Formula & Symmetry & System & Functional & Remark & Work function [eV] \\
\hline
Rh2Ni3 & - & (001) film, about 13 Å thick ({110} on the underlying cubic axes) & DFT-PBEsol & - & 4.92 \\
orthorhombic Mn$_{2}$B (dimanganese boride) & Fddd, No. 70 & (0 1 0) surface plane, 7.1 Å thick film & r2SCAN+rVV10 & doubtful: the cells may be in different spin or electronic states, so their differences needn't come from the stated change & 4.51 \\
monoclinic VCsSe$_{2}$ & C2/c, No. 15 & (1 0 0) surface plane, 10.5 Å thick film & DFT-PBEsol & - & 3.29 \\
Cu$_{4}$Ni & - & (110)-oriented film, parent-cubic {210} orientation, thickness of about 8 Å, with replacement of the outermost copper by iridium & DFT (r2SCAN) & doubtful & 4.72 \\
RhInBi & F-43m & (110) surface, 11.4 Å film & hybrid DFT (HSE06) & - & 4.33 \\
tetragonal Hf$_{4}$GeSi & I422, No. 97 & (1 0 0) surface plane, 9.8 Å thick film & DFT (r2SCAN) & - & 2.99 \\
rhombohedral Sn$_{2}$Pd$_{4}$ScY & R-3m, No. 166 & (11-20) surface plane, 9.3 Å thick film & DFT-PBEsol & - & 3.79 \\
trigonal ZrSc$_{2}$N$_{3}$ & P-3m1, No. 164 & (10-10) surface plane, 13.8 Å thick film & DFT-PBEsol & - & 3.87 \\